Calculated properties

1. ScZrZn2 (Fm-3m, #225), neutral Zr-on-Sc antisite (ZrSc), 32 atoms per supercell, pure elements as reference: PBEsol energy of formation 0.06 eV
2. AgNi2AsO6 (R3, #146), neutral native As interstitial (As(i)), 40 atoms/cell: r2SCAN maximum spin magnetic moment on a single atom 1.641 μ_B
3. Sc3SnN2 (P63/mmc, #194), neutral native Sn interstitial (Sn(i)), 36 atoms/cell: LDA N(E) within ~0.4 eV of E_F 0.283 states/eV per atom
4. VCoGe (Pnma, #62): SOGGA (remark: doubtful: it includes the strain energy of another functional's geometry) ΔH_f -0.42 eV per atom